Computed values

Q: What does r2SCAN give for tetragonal AuScO2 (P4/mmm)?
A: The DOS near E_F (about ±0.2 eV) is 0.471 states/eV per atom and the average Fermi velocity is 2.557 10⁵ m/s.

Task: estimate the PBE result for tetragonal Sn2GeC (P-4m2) (under biaxial strain of +1% in the (001) plane) (remark: doubtful).
Answer: DOS near E_F (about ±0.2 eV) 0.176 states/eV per atom

Q: What does MS2 give for trigonal Ge7C (P3m1) (remark: doubtful)?
A: The DOS near E_F (about ±0.2 eV) is 0.065 states/eV per atom.

Task: estimate the LDA result for orthorhombic Hf2Ti2CrN5 (Imm2).
Answer: DOS near E_F (about ±0.2 eV) 0.426 states/eV per atom and spin polarization near E_F 0.07 %

Task: estimate the PBE result for orthorhombic vanadium pentasulfide (Cmmm) (pressure: 1 GPa).
Answer: DOS near E_F (about ±0.2 eV) 0.516 states/eV per atom, spin polarization near E_F 15.86 % and maximum spin magnetic moment on a single atom 0.610 Bohr magnetons

Task: estimate the PW91 result for Nb3Mo3PtAl (Pmm2).
Answer: DOS near E_F (about ±0.2 eV) 1.125 states/eV per atom

Task: estimate the PBE result for B2 nickel monoaluminide.
Answer: DOS near E_F (about ±0.2 eV) 0.427 states/eV per atom and average Fermi velocity 7.215 10⁵ m/s

Q: What does LAK give for NbHfSTe3 (P3m1) (on the lattice of NbReSTe3)?
A: The DOS near E_F (about ±0.2 eV) is 0.658 states/eV per atom.

Q: What does PBEsol give for C15 TiCo2?
A: The DOS near E_F (about ±0.2 eV) is 1.345 states/eV per atom.

Task: estimate the r2SCAN result for tetragonal ZrMoN2 (P4/mmm).
Answer: DOS near E_F (about ±0.2 eV) 0.628 states/eV per atom and average Fermi velocity 4.877 10⁵ m/s

Q: What does LDA (VWN) give for bcc lead?
A: The DOS near E_F (about ±0.2 eV) is 0.609 states/eV per atom and the average Fermi velocity is 12.65 10⁵ m/s.

Q: What does PBEsol give for cubic ordered Mg0.25Hg0.25Zn0.5 (Fm-3m)?
A: The DOS near E_F (about ±0.2 eV) is 0.322 states/eV per atom and the average Fermi velocity is 13.30 10⁵ m/s.

Q: What does PBEsol give for tetragonal Ni2Au3Al3 (P4mm)?
A: The DOS near E_F (about ±0.2 eV) is 0.376 states/eV per atom.

Q: What does WC give for SnRuAs2 (R3m)?
A: The DOS near E_F (about ±0.2 eV) is 0.604 states/eV per atom and the average Fermi velocity is 4.732 10⁵ m/s.

Task: estimate the PBEsol result for orthorhombic TaSi (Cmmm).
Answer: DOS near E_F (about ±0.2 eV) 0.405 states/eV per atom, average Fermi velocity 8.362 10⁵ m/s, polycrystalline shear modulus in the Voigt-Reuss-Hill approximation 92.81 GPa, Young's modulus E in the Hill approximation 239.9 GPa, Poisson's ratio (Voigt–Reuss–Hill average) 0.293 and polycrystalline longitudinal sound velocity 5.300 km s⁻¹

Task: estimate the PBE result for R8 Ge (R-3) (-2.25% biaxial strain in the (11-20) plane).
Answer: DOS near E_F (about ±0.2 eV) 0.126 states/eV per atom

Task: estimate the PBE result for orthorhombic Nb3W4Mo (Cmm2) (under biaxial strain of +2% in the (001) plane).
Answer: DOS near E_F (about ±0.2 eV) 0.642 states/eV per atom, E_strain 14.92 meV atom⁻¹ and average in-plane stress (tensile positive) 6.932 GPa

Q: What does r2SCAN give for α-iron (pressure: 2 GPa)?
A: The DOS near E_F (about ±0.2 eV) is 0.743 states/eV per atom, the average Fermi velocity is 4.387 10⁵ m/s, the spin polarization near E_F is -67.25 %, the polycrystalline shear modulus in the Voigt-Reuss-Hill approximation is 65.74 GPa, the Young's modulus E in the Hill approximation is 176.9 GPa and the C11 is 237.8 GPa.
Experimentally, Fe (Im-3m) at ambient pressure has a shear modulus of 80 GPa (average value for common material). Experimentally, Fe (bcc, Im-3m) at ambient pressure has a Young's modulus of 200 GPa (average). Experimentally, Fe (α, Im-3m) at ambient pressure has a C11 of 237 GPa (single crystal).

Q: What does PBE give for hexagonal tungsten carbide (P6_3mc) (under biaxial strain of +2% in the (0001) plane)?
A: The DOS near E_F (about ±0.2 eV) is 0.442 states/eV per atom, the E_strain is 4.786 meV atom⁻¹ and the average in-plane stress (tensile positive) is 2.831 GPa.

Task: estimate the LAK result for tetragonal CrTaN2 (P4/mmm).
Answer: DOS near E_F (about ±0.2 eV) 0.416 states/eV per atom, spin polarization near E_F 20.67 % and maximum spin magnetic moment on a single atom 2.977 Bohr magnetons

Task: estimate the vdW-DF-C09 result for KRbMn2O3 (R-3m) (remark: not the ground state).
Answer: DOS near E_F (about ±0.2 eV) 0.539 states/eV per atom, spin polarization near E_F -13.85 % and maximum spin magnetic moment on a single atom 3.658 Bohr magnetons

Task: estimate the PBE result for orthorhombic TaRuRhCo (Pmmm) (pressure: 5 GPa).
Answer: DOS near E_F (about ±0.2 eV) 0.923 states/eV per atom and average Fermi velocity 3.789 10⁵ m/s

Task: estimate the GFN1-xTB (tight binding) result for orthorhombic AlB3As4 (Pmm2) (remark: doubtful: it relaxed to a cell whose proportions differ from the given one's by over 8%).
Answer: DOS near E_F (about ±0.2 eV) 0.150 states/eV per atom

Q: What does PBE give for D022 HfAl3 (I4/mmm)?
A: The DOS near E_F (about ±0.2 eV) is 0.321 states/eV per atom, the average Fermi velocity is 6.444 10⁵ m/s, the polycrystalline shear modulus in the Voigt-Reuss-Hill approximation is 83.31 GPa, the Young's modulus E in the Hill approximation is 198.3 GPa, the C11 is 188.4 GPa and the C12 is 87.21 GPa.